compound, space group, theory, shortest Zn–Zn bond length [angstrom], closest Au–Zn contact distance [angstrom], closest Ca–Au contact distance [angstrom]
CaAu₂Zn₂, I4/mmm, r2SCAN, 2.43, 2.58, 3.27